With r²SCAN, with faces that a learned potential relaxed and DFT didn't, we obtain for Al1 Ga2 In1 O6 (Pna21) an E_f (5 nm NP, from slabs relaxed by MLIP, not DFT) of -2.166 eV/atom. Calculations on Al1 Ni3 Y1 Zn1 (P-62m) with DFT (r2SCAN) yield a B_0 of 134 GPa. Calculations on the (112) surface of UCrC2 (Pnma) with DFT (r2SCAN) yield a surface formation energy of 1.92 J/m². With DFT (r2SCAN), we obtain for Zr3SiN (Cmcm) a volume of 16.6 Å³/atom. With r²SCAN+rVV10, we obtain for Cu1 Te4 V2 (C2/m) (remark: the magnetic order is undecided) a net magnetization of 0.55 Bohr magnetons per atom. Calculations on the (010) surface plane of Er2 Ga5 Rh3 (Ibam) with DFT (r2SCAN) yield a vacuum work function of 3.87 eV. Calculations on the (101) surface plane of Al2 Zr3 (P42/mnm) (slab: large) with RPBE yield an OH adsorption energy (RPBE) of -2.159 eV. Calculations on Ga1 Pt1 Sr2 (R3m) with r²SCAN+rVV10 yield a net magnetization of 0.00 Bohr magnetons per atom. With DFT (r2SCAN), we obtain for the (010) surface plane of Ga3 Pt4 Y2 (Cmce) a surface formation energy of 1.32 J/m². With DFT (r2SCAN), we obtain for gallium in an interstitial position in N3 Y1 Zr2 (I4/mmm) a net spin moment change of the simulation cell after inserting one gallium atom of 0.00 Bohr magnetons. Calculations on Bi16 Cd1 Ni7 O48 (C2/m) with r²SCAN+U (remark: the magnetic order is undecided) yield a largest atomic magnetic moment of 1.69 Bohr magnetons, a magnetisation μ_0M of 0.02 T, a magnitude of the spin polarisation of the Fermi-level density of states of 76 % and a lowest energy among non-FM spin configurations, referenced to FM of -10 meV per magnetic atom. Calculations on Cr2 Hf1 (Fd-3m) with DFT (r2SCAN) yield a net magnetization of 0.00 Bohr magnetons per atom.